Computed values

rev-vdW-DF2 run on Cr2AsBr2I in Pmm2, on the lattice of Cr2PBr2I finished: density of states within about 0.2 eV of the Fermi level = 0.362 states/eV per atom, spin polarisation near the Fermi level = 91.30 %, largest spin moment on one atom = 3.129 μB
mBJ run on TaNb3As2P2 in Cm, -1.6% uniaxial strain along [010] finished: computed band gap = 0.00 eV
PBE+D3(BJ) run on MoWS2Se2 in R3m, 2 GPa (remark: without LO-TO splitting) finished: top optical phonon = 446 cm-1
PBE run on romarchite (SnO), +3% (001) biaxial strain finished: computed band gap = 0.51 eV; vs lab value: unstrained SnO (P4/nmm): band gap 0.7 eV
optB88-vdW run on Ti2W in I4/mmm, -0.75% (001) biaxial strain finished: density of states within about 0.2 eV of the Fermi level = 1.660 states/eV per atom, mean Fermi velocity = 2.830 10⁵ m/s
LDA run on BiGa in F-43m, at the lattice parameters of GaSb finished: bulk modulus = 72 GPa
GW (G0W0 from PBE) run on w-AlN finished: computed smallest direct gap = 5.645 eV; vs lab value: band gap 6.2 eV (2H, direct)
r2SCAN run on GeBiSbTe4 in C2/m (remark: doubtful: the average over energy may be far from the value at the Fermi level itself, and can even change the other way) finished: density of states within about 0.4 eV of the Fermi level = 0.394 states/eV per atom